DFT results

MACE-MPA-0 (machine-learned potential) gives CaAg2Sn3 (space group P6/mmm) an elastic constant C44 of 3.67 GPa, a Poisson's ratio (Hill average) of 0.412, a longitudinal speed of sound in a polycrystal of 2.923 km/s, a transverse speed of sound in a polycrystal of 1.131 km/s and an elastic Debye temperature of 128.1 K. Stillinger-Weber (force field) gives ZnHg4Se5 (space group I-4m2) an elastic constant C44 of 22.69 GPa, a Poisson's ratio (Hill average) of 0.336, a longitudinal speed of sound in a polycrystal of 3.222 km/s, a transverse speed of sound in a polycrystal of 1.600 km/s and an elastic Debye temperature of 178.2 K. r²SCAN+rVV10 gives ordered GaSn0.5Ge0.5Se (space group R3m) an elastic constant C44 of 12.86 GPa and a Poisson's ratio (Hill average) of 0.263. PET-MAD-S 1.6 (machine-learned potential) gives Zr2Ge (space group P4/nmm) an elastic constant C44 of 48.64 GPa and a Poisson's ratio (Hill average) of 0.334. SevenNet-0 (machine-learned potential) gives Sc2HfO (space group P63/mmc) (remark: doubtful: it relaxed to a cell whose proportions differ from the given one's by over 8%) an elastic constant C44 of 8.96 GPa, a Poisson's ratio (Hill average) of 0.444, a longitudinal speed of sound in a polycrystal of 5.131 km/s, a transverse speed of sound in a polycrystal of 1.633 km/s and an elastic Debye temperature of 211.3 K. HSE06 gives YMn2Ga2 (space group I4/mmm) (remark: not the ground state) an elastic constant C44 of 49.19 GPa and a largest spin moment on one atom of 4.293 μB. PBEsol gives LiLuRuH6 (space group F-43m) an elastic constant C44 of 57.32 GPa, a Poisson's ratio (Hill average) of 0.216, a longitudinal speed of sound in a polycrystal of 4.881 km/s, a transverse speed of sound in a polycrystal of 2.938 km/s and an elastic Debye temperature of 479.5 K. PET-OMat-S (machine-learned potential) predicts that ScZr4NbSi4 (space group P4/m) has an elastic constant C44 of 100.1 GPa, a Poisson's ratio (Hill average) of 0.235, a longitudinal speed of sound in a polycrystal of 6.595 km/s, a transverse speed of sound in a polycrystal of 3.881 km/s and an elastic Debye temperature of 485.7 K. PBEsol predicts that ordered In3P0.5Sb0.5Bi2 (space group P3m1) has an elastic constant C44 of 13.62 GPa, a Poisson's ratio (Hill average) of 0.319, a longitudinal speed of sound in a polycrystal of 3.046 km/s, a transverse speed of sound in a polycrystal of 1.571 km/s and an elastic Debye temperature of 159.9 K. PET-MAD-S 1.6 (machine-learned potential) gives CaCuSi3 (space group I4mm) an elastic constant C44 of 53.97 GPa, a Poisson's ratio (Hill average) of 0.309, a longitudinal speed of sound in a polycrystal of 6.076 km/s, a transverse speed of sound in a polycrystal of 3.192 km/s and an elastic Debye temperature of 415.1 K. MACE-MPA-0 (machine-learned potential) predicts that YPdAgGe2 (space group I-4m2) has an elastic constant C44 of 33.26 GPa, a Poisson's ratio (Hill average) of 0.347, a longitudinal speed of sound in a polycrystal of 4.174 km/s, a transverse speed of sound in a polycrystal of 2.020 km/s and an elastic Debye temperature of 252.8 K. PET-OMat-S (machine-learned potential) gives Ta3CrMo2 (space group P4/mmm) an elastic constant C44 of 42.46 GPa, a Poisson's ratio (Hill average) of 0.378, a longitudinal speed of sound in a polycrystal of 4.692 km/s, a transverse speed of sound in a polycrystal of 2.081 km/s and an elastic Debye temperature of 276.2 K. MACE-MPA-0 (machine-learned potential) predicts that Y2PdGa (space group P4/mmm) has an elastic constant C44 of 39.74 GPa, a Poisson's ratio (Hill average) of 0.298, a longitudinal speed of sound in a polycrystal of 4.401 km/s, a transverse speed of sound in a polycrystal of 2.359 km/s and an elastic Debye temperature of 277.5 K. PET-OMat-S (machine-learned potential) predicts that Mo6GeSi2 (space group P-62m) has an elastic constant C44 of 101.2 GPa, a Poisson's ratio (Hill average) of 0.370, a longitudinal speed of sound in a polycrystal of 6.005 km/s, a transverse speed of sound in a polycrystal of 2.730 km/s and an elastic Debye temperature of 371.6 K. SevenNet-l3i5 (machine-learned potential) gives Mo2Ru3Ni (space group P-6m2) an elastic constant C44 of 27.72 GPa, a Poisson's ratio (Hill average) of 0.413, a longitudinal speed of sound in a polycrystal of 5.083 km/s, a transverse speed of sound in a polycrystal of 1.957 km/s and an elastic Debye temperature of 273.4 K. PET-MAD-S 1.6 (machine-learned potential) predicts that Pb8SSe3Te4 (space group R-3m) has an elastic constant C44 of 35.83 GPa, a Poisson's ratio (Hill average) of 0.287, a longitudinal speed of sound in a polycrystal of 3.025 km/s, a transverse speed of sound in a polycrystal of 1.652 km/s and an elastic Debye temperature of 172.8 K. PET-OMat-S (machine-learned potential) gives LaAg2HgSi (space group I4mm) an elastic constant C44 of 30.41 GPa, a Poisson's ratio (Hill average) of 0.370, a longitudinal speed of sound in a polycrystal of 3.333 km/s, a transverse speed of sound in a polycrystal of 1.516 km/s and an elastic Debye temperature of 180.6 K. PET-OMAD-S (machine-learned potential) gives ZrNbMo (space group P3m1) an elastic constant C44 of 60.32 GPa, a Poisson's ratio (Hill average) of 0.364, a longitudinal speed of sound in a polycrystal of 4.836 km/s, a transverse speed of sound in a polycrystal of 2.237 km/s and an elastic Debye temperature of 287.2 K. SevenNet-l3i5+D3(BJ) (machine-learned potential) gives ordered NaAl0.5Ga0.5S2 (space group I-42m) an elastic constant C44 of 19.93 GPa, a Poisson's ratio (Hill average) of 0.261, a longitudinal speed of sound in a polycrystal of 4.852 km/s, a transverse speed of sound in a polycrystal of 2.759 km/s and an elastic Debye temperature of 341.4 K. SevenNet-0 (machine-learned potential) predicts that Sc4N2SbTe (space group P-6m2) has an elastic constant C44 of 51.81 GPa, a Poisson's ratio (Hill average) of 0.307, a longitudinal speed of sound in a polycrystal of 5.546 km/s, a transverse speed of sound in a polycrystal of 2.926 km/s and an elastic Debye temperature of 378.1 K. MACE-MPA-0 (machine-learned potential) gives ordered K0.5Rb0.5AlSi (space group P4mm) an elastic constant C44 of 12.29 GPa, a Poisson's ratio (Hill average) of 0.206, a longitudinal speed of sound in a polycrystal of 3.730 km/s, a transverse speed of sound in a polycrystal of 2.270 km/s and an elastic Debye temperature of 250.2 K. PET-OMAD-S (machine-learned potential) predicts that Ge5Si7 (space group P3m1) has an elastic constant C44 of 40.99 GPa, a Poisson's ratio (Hill average) of 0.254, a Vickers hardness (empirical estimate) of 6.986 GPa, a longitudinal speed of sound in a polycrystal of 6.168 km/s, a transverse speed of sound in a polycrystal of 3.543 km/s and an elastic Debye temperature of 424.6 K. PET-OMat-S (machine-learned potential) predicts that WTa2V3C3 (space group P3m1) has an elastic constant C44 of 82.17 GPa, a Poisson's ratio (Hill average) of 0.302, a longitudinal speed of sound in a polycrystal of 5.889 km/s, a transverse speed of sound in a polycrystal of 3.136 km/s and an elastic Debye temperature of 452.8 K. HSE06 predicts that RhCo3Zn4 (space group P4/mmm) (remark: doubtful: the cell isn't fully relaxed) has an elastic constant C44 of 63.13 GPa and a largest spin moment on one atom of 1.910 μB.